First-principles data

acid-mediated hydrolysis of the silicon–chlorine bond by aqueous H3O⁺ on a halogen-etched silicon surface modeled as a Si(SiH3)3–Cl cluster, extra explicit waters: 2, etchant: 1 M, mechanism: associative by LC-ωPBE-D3(BJ)/SMD//B3LYP-D4 (remark: this method missed its lab check; rough, as its top isn't a saddle; probably too high, as the hydronium must stay beside the bond) => overall free-energy barrier ΔG‡ (25 °C, largest climb from the reactants or any earlier minimum) 83.7 kJ/mol, log10 of the per-bond transition state theory rate in s⁻¹ at 25 °C in 1 M etchant -1.9
reaction of the silicon oxynitride model cluster Si(NH2)2(OH)-OSiH3 with aqueous H2PO4⁻ to break the Si–O bond, extra explicit waters: 3, etchant: 1 M, mechanism: associative by r²SCAN-D4/SMD//B3LYP-D4 (remark: this method missed its lab check; probably overstates the barrier, as another protonated group would leave first) => ΔG‡ at 25 °C (maximum rise in G from the reactants or any prior on- or off-path minimum) 60.9 kJ/mol, log10 of the per-bond transition state theory rate in s⁻¹ at 25 °C in 1 M etchant 2.1
rupture of the Si–H bond in Si(OH)3-H by hydrolysis in aqueous medium with NH3 as promoter, extra explicit waters: 3, etchant: 1 M, mechanism: associative by DLPNO-CCSD(T)/CBS//B3LYP-D4 plus ωB97M-V/SMD solvation (remark: this method missed its lab check) => overall free-energy barrier ΔG‡ (25 °C, largest climb from the reactants or any earlier minimum) 90.7 kJ/mol, log10 of the per-bond transition state theory rate in s⁻¹ at 25 °C in 1 M etchant -3.1
wet-etch step in which aqueous HF2⁻ breaks the Si-O bond of the SiGe cluster model Si(GeH3)3-OH, extra explicit waters: 3, etchant: 1 M, mechanism: associative by PBE0-D3(BJ)/SMD//B3LYP-D4 (remark: this method missed its lab check) => overall free-energy barrier ΔG‡ (25 °C, largest climb from the reactants or any earlier minimum) 56.8 kJ/mol, log10 of the per-bond transition state theory rate in s⁻¹ at 25 °C in 1 M etchant 2.8
reaction of the silicon oxynitride model cluster Si(NH2)3-OSiH3 with aqueous H2F3⁻ to break the Si–O bond, 3 additional explicit water molecules, 1 M etchant, associative pathway, not the lowest path found by PBE0-D3(BJ)/SMD//B3LYP-D4 (remark: this method missed its lab check) => overall free-energy barrier ΔG‡ (25 °C, largest climb from the reactants or any earlier minimum) 82.9 kJ/mol
aqueous Si–C hydrolysis by H2O in SiC or SiCO modeled as a Si(OH)3-CH2Si(OH)3 cluster, in neat water with 3 additional explicit waters, associative route by ωB97M-V/C-PCM//B3LYP-D4 (remark: this method missed its lab check) => overall free-energy barrier ΔG‡ (25 °C, largest climb from the reactants or any earlier minimum) 176.7 kJ/mol, lg(k/s⁻¹) per bond from Eyring theory in pure H2O at 25 °C -18.2
aqueous cleavage of the Si-O bond of Si(OH)3-OPO(OH)2 (a cluster model of phosphosilicate glass) by HO2⁻ (keeping its O-O bond), extra explicit waters: 3, etchant: 1 M, mechanism: associative by LC-ωPBE-D3(BJ)/SMD//B3LYP-D4 (remark: this method missed its lab check) => overall free-energy barrier ΔG‡ (25 °C, largest climb from the reactants or any earlier minimum) 61.0 kJ/mol, log10 of the per-bond transition state theory rate in s⁻¹ at 25 °C in 1 M etchant 2.1
aqueous oxidation of the Si-P bond of Si(OH)3-PH2 (a cluster model of phosphorus-doped silicon) by H2O2, with 3 more explicit water molecules and 1 mol dm⁻³ etchant, oxidation in more than one step, not the most favourable route found by LC-ωPBE-D3(BJ)/SMD//B3LYP-D4 (remark: this method missed its lab check) => overall free-energy barrier ΔG‡ (25 °C, largest climb from the reactants or any earlier minimum) 139.3 kJ/mol
aqueous-phase scission of the silicon–oxygen bond in Si(OH)2F-OSi(OH)3 (a molecular model for SiO2) by H3PO4, extra explicit waters: 4, etchant: 1 M, mechanism: associative by ωB97M-V/C-PCM//B3LYP-D4 (remark: this method missed its lab check) => overall free-energy barrier ΔG‡ (25 °C, largest climb from the reactants or any earlier minimum) 67.4 kJ/mol, log10 of the per-bond transition state theory rate in s⁻¹ at 25 °C in 1 M etchant 1.0
wet-etch reaction in which aqueous HF2⁻ breaks the Ge-Ge bond of germanium modeled as a Ge(OH)F2-GeH3 cluster, 3 additional explicit water molecules, 1 M etchant, associative pathway, not the lowest path found by ωB97M-V/SMD//B3LYP-D4 (remark: this method missed its lab check; rough, as a constrained structure stands in for a saddle; ωB97M-V's barriers for Ge and SiGe are far above those from measured etch rates) => overall free-energy barrier ΔG‡ (25 °C, largest climb from the reactants or any earlier minimum) 139.3 kJ/mol
aqueous-phase scission of the aluminum–oxygen bond in Al(OH)2(H2O)-OAl(OH)2(H2O) (a molecular model for Al2O3) by HBr, 3 additional explicit water molecules, 1 M pre-associated etchant, alternative to the lowest pathway found, incoming group binds to the metal first by LC-ωPBE-D3(BJ)/SMD//B3LYP-D4 (remark: this method missed its lab check; the vibrations don't confirm a saddle; the metal has fewer neighbors than in many solids, so may react far more easily than its film; the metal may hold too few waters; ωB97M-V's barriers on metals are below measured ones; forms with a further bridge, which can be much lower, were left out) => overall free-energy barrier ΔG‡ (25 °C, largest climb from the reactants or any earlier minimum) 62.3 kJ/mol
Si-Br cleavage in Si(SiH3)3-Br by F⁻ (halogen-etched Si cluster model, aqueous), extra explicit waters: 4, etchant: 1 M, mechanism: associative by LC-ωPBE-D3(BJ)/SMD//B3LYP-D4 (remark: this method missed its lab check; rough, as its top isn't a saddle) => overall free-energy barrier ΔG‡ (25 °C, largest climb from the reactants or any earlier minimum) 26.3 kJ/mol, log10 of the per-bond transition state theory rate in s⁻¹ at 25 °C in 1 M etchant 8.2
wet-etch step in which aqueous OH⁻ breaks the Zn-S bond of the ZnS cluster model Zn(OH)(H2O)2-SH, hydrolysis reaction, 3 additional explicit waters, etchant concentration 1 mol/L by r²SCAN-D4/SMD//B3LYP-D4 (remark: this method missed its lab check; the metal has fewer neighbors than in many solids, so may react far more easily than its film; the metal may hold too few waters; ωB97M-V's barriers on metals are below measured ones) => overall free-energy barrier ΔG‡ (25 °C, largest climb from the reactants or any earlier minimum) 61.1 kJ/mol, log10 of the per-bond transition state theory rate in s⁻¹ at 25 °C in 1 M etchant 2.1
oxidation of Ge(OH)F2–SiH3 (SiGe model cluster) at the Ge–Si bond by CH3COOOH(aq), 3 additional explicit water molecules, 1 M etchant, stepwise oxidation by PBE0-D3(BJ)/SMD//B3LYP-D4 (remark: this method missed its lab check; B3LYP-D4 and ωB97M-V disagree, so the saddle may be misplaced; ωB97M-V's barriers for Ge and SiGe are far above those from measured etch rates) => ΔG‡ at 25 °C (maximum rise in G from the reactants or any prior on- or off-path minimum) 38.4 kJ/mol, log10 of the per-bond transition state theory rate in s⁻¹ at 25 °C in 1 M etchant 6.1
aqueous Si-Si bond cleavage of SiF2-Si by OH⁻ plus N(CH3)4⁺, ten-atom silicon cage capped with H, edge site, as on the (100) face (cluster model), 3 additional explicit water molecules, 1 M preassociated etchant, alternative associative pathway, not the lowest path found by ωB97M-V/C-PCM//B3LYP-D4 (remark: this method missed its lab check; rough, as a constrained structure stands in for a saddle) => overall free-energy barrier ΔG‡ (25 °C, largest climb from the reactants or any earlier minimum) 40.4 kJ/mol
the aqueous cleavage of the Si-Si bond of SiF3-SiH(SiH3)2 (a cluster model of silicon) by F⁻, 3 further explicit waters, etchant at 1 mol/L, an alternative to the lowest path found, associative path by ωB97M-V/SMD//B3LYP-D4 (remark: this method missed its lab check; rough, as a constrained structure stands in for a saddle) => overall free-energy barrier ΔG‡ (25 °C, largest climb from the reactants or any earlier minimum) 58.6 kJ/mol
cleavage of the Zr–O bond by aqueous F⁻ in the Zr(OH)F2-OZr(OH)3 cluster model of ZrO2, 3 added explicit waters, c(etchant) = 1 mol/L, via initial addition of the new group to the metal by ωB97M-V/SMD//B3LYP-D4 (remark: this method missed its lab check; the metal has fewer neighbors than in many solids, so may react far more easily than its film; the metal may hold too few waters; ωB97M-V's barriers on metals are below measured ones; forms with a further bridge, which can be much lower, were left out) => overall free-energy barrier ΔG‡ (25 °C, largest climb from the reactants or any earlier minimum) 63.5 kJ/mol, log10 of the per-bond transition state theory rate in s⁻¹ at 25 °C in 1 M etchant 1.7
Si-C scission in SiF3-C6H5 by H3O⁺-mediated hydrolysis in water, modelling a low-k film before or after plasma exposure, 3 additional explicit water molecules, 1 M etchant, associative pathway, not the lowest path found by ωB97M-V/C-PCM//B3LYP-D4 (remark: this method missed its lab check; probably too high, as the hydronium must stay beside the bond) => overall free-energy barrier ΔG‡ (25 °C, largest climb from the reactants or any earlier minimum) 166.0 kJ/mol
breaking of the boron–oxygen bond of B(OH)2–OSi(OH)3, a molecular model of borosilicate glass, by the F⁻ anion in water, extra explicit waters: 2, etchant: 1 M, mechanism: associative by LC-ωPBE-D3(BJ)/SMD//B3LYP-D4 (remark: this method missed its lab check) => overall free-energy barrier ΔG‡ (25 °C, largest climb from the reactants or any earlier minimum) 77.7 kJ/mol, log10 of the per-bond transition state theory rate in s⁻¹ at 25 °C in 1 M etchant -0.8
In–Sb bond oxidation in InCl2(H2O)-SbH2 (InSb cluster model) by aqueous Br2, extra explicit H2O: 3, etchant: 1 M, path: alternative to the lowest found, mechanism: one-step oxidation by LC-ωPBE-D3(BJ)/SMD//B3LYP-D4 (remark: this method missed its lab check; the metal has fewer neighbors than in many solids, so may react far more easily than its film; the metal may hold too few waters; ωB97M-V's barriers on metals are below measured ones) => overall free-energy barrier ΔG‡ (25 °C, largest climb from the reactants or any earlier minimum) 36.7 kJ/mol
the aqueous cleavage of the Ti-O bond of Ti(OH)F2-OTi(OH)3 (a cluster model of TiO2) by HF2⁻, 3 further explicit waters, etchant at 1 mol/L, an alternative to the lowest path found, a path on which the metal first binds the new group by r²SCAN-D4/SMD//B3LYP-D4 (remark: this method missed its lab check; the metal has fewer neighbors than in many solids, so may react far more easily than its film; the metal may hold too few waters; ωB97M-V's barriers on metals are below measured ones; forms with a further bridge, which can be much lower, were left out) => overall free-energy barrier ΔG‡ (25 °C, largest climb from the reactants or any earlier minimum) 57.6 kJ/mol
aqueous oxidation of the Si-Si bond of Si(OH)3-SiH2CH3 (a cluster model of carbon-doped silicon) by peracetic acid, 3 additional explicit water molecules, 1 M etchant, stepwise oxidation by r²SCAN-D4/SMD//B3LYP-D4 (remark: this method missed its lab check) => overall free-energy barrier ΔG‡ (25 °C, largest climb from the reactants or any earlier minimum) 63.4 kJ/mol, log10 of the per-bond transition state theory rate in s⁻¹ at 25 °C in 1 M etchant 1.7
wet-etch step in which aqueous OH⁻ breaks the Si-O bond of the SiO2 cluster model SiF3-OSiH3, 4 additional explicit water molecules, 1 M etchant, associative pathway, not the lowest path found by r²SCAN-D4/SMD//B3LYP-D4 (remark: this method missed its lab check; rough, as a constrained structure stands in for a saddle) => overall free-energy barrier ΔG‡ (25 °C, largest climb from the reactants or any earlier minimum) 55.8 kJ/mol
H3PO4-promoted aqueous hydrolysis of the Si–H bond in a Si(SiH3)2(OH)-H cluster representing silicon, extra explicit waters: 3, etchant: 1 M, mechanism: associative by PBE0-D3(BJ)/SMD//B3LYP-D4 (remark: this method missed its lab check) => overall free-energy barrier ΔG‡ (25 °C, largest climb from the reactants or any earlier minimum) 97.9 kJ/mol, log10 of the per-bond transition state theory rate in s⁻¹ at 25 °C in 1 M etchant -4.4
the aqueous cleavage of the Si-F bond of Si(OH)3-F by water, 6 further explicit waters, in pure water, associative path by LC-ωPBE-D3(BJ)/SMD//B3LYP-D4 (remark: this method missed its lab check) => overall free-energy barrier ΔG‡ (25 °C, largest climb from the reactants or any earlier minimum) 64.4 kJ/mol, lg(k/s⁻¹) per bond from Eyring theory in pure H2O at 25 °C 1.5
aqueous Ti–N bond cleavage by HF and H3O⁺ in the Ti(OH)3-NH2 cluster model of an oxidized titanium nitride surface, 3 additional explicit water molecules, 1 M pre-associated etchant, alternative to the lowest pathway found, incoming group binds to the metal first by ωB97M-V/C-PCM//B3LYP-D4 (remark: this method missed its lab check; the metal has fewer neighbors than in many solids, so may react far more easily than its film; the metal may hold too few waters; ωB97M-V's barriers on metals are below measured ones) => overall free-energy barrier ΔG‡ (25 °C, largest climb from the reactants or any earlier minimum) 45.1 kJ/mol
the aqueous cleavage of the Si-Cl bond of Si(SiH3)3-Cl (a cluster model of silicon after a halogen's etch) by water, 6 further explicit waters, in pure water, direct path with no adduct by r²SCAN-D4/SMD//B3LYP-D4 (remark: this method missed its lab check) => overall free-energy barrier ΔG‡ (25 °C, largest climb from the reactants or any earlier minimum) 33.9 kJ/mol, lg(k/s⁻¹) per bond from Eyring theory in pure H2O at 25 °C 6.9
the aqueous cleavage of the Ge-Si bond of GeH2(SiH3)-SiH3 (a cluster model of SiGe) by OH⁻, 1 further explicit water, etchant at 1 mol/L, direct path with no adduct by PBE0-D3(BJ)/SMD//B3LYP-D4 (remark: this method missed its lab check; with so few waters the barrier may be far off; ωB97M-V's barriers for Ge and SiGe are far above those from measured etch rates) => overall free-energy barrier ΔG‡ (25 °C, largest climb from the reactants or any earlier minimum) 92.3 kJ/mol, log10 of the per-bond transition state theory rate in s⁻¹ at 25 °C in 1 M etchant -3.4
the aqueous cleavage of the Ge-Ge bond of Ge(GeH3)(OH)2-GeH3 (a cluster model of germanium) by water, 4 further explicit waters, in pure water, associative path by PBE0-D3(BJ)/SMD//B3LYP-D4 (remark: this method missed its lab check; ωB97M-V's barriers for Ge and SiGe are far above those from measured etch rates) => overall free-energy barrier ΔG‡ (25 °C, largest climb from the reactants or any earlier minimum) 127.1 kJ/mol, lg(k/s⁻¹) per bond from Eyring theory in pure H2O at 25 °C -9.5
aqueous-phase scission of the Si-C linkage by HF2⁻ in the Si(OH)3-CH3 cluster representing an organosilicate low-κ dielectric, microsolvated with 1 extra H2O, 1 mol·L⁻¹ etchant, associative (via adduct) by PBE0-D3(BJ)/SMD//B3LYP-D4 (remark: this method missed its lab check; B3LYP-D4 and ωB97M-V disagree, so the saddle may be misplaced; with so few waters the barrier may be far off) => overall free-energy barrier ΔG‡ (25 °C, largest climb from the reactants or any earlier minimum) 153.0 kJ/mol, log10 of the per-bond transition state theory rate in s⁻¹ at 25 °C in 1 M etchant -14.0
H2O2 oxidation of the Si–H bond of the Si model cluster Si(SiH3)3–H in water, one-step oxidation, [etchant] = 1 M, 3 extra explicit H2O by r²SCAN-D4/SMD//B3LYP-D4 (remark: this method missed its lab check; another saddle is lower in this method) => overall free-energy barrier ΔG‡ (25 °C, largest climb from the reactants or any earlier minimum) 105.0 kJ/mol, log10 of the per-bond transition state theory rate in s⁻¹ at 25 °C in 1 M etchant -5.6
wet-etch step in which aqueous HF2⁻ breaks the Si-O bond of the SiO2 cluster model SiF3-OSiH3, +1 explicit H₂O, etchant 1 mol/L, alternative associative pathway (not the lowest-barrier one found) by DLPNO-CCSD(T)/CBS//B3LYP-D4 plus ωB97M-V/SMD solvation (remark: this method missed its lab check; rough, as a constrained structure stands in for a saddle; with so few waters the barrier may be far off) => overall free-energy barrier ΔG‡ (25 °C, largest climb from the reactants or any earlier minimum) 41.4 kJ/mol